DFT results

r2SCAN predicts that orthorhombic Nb₂Pt₃ intermetallic (space group #71) has an average QTAIM atomic volume of Nb of 12.8 Å3 and an average QTAIM atomic volume of Pt of 18.2 Å3.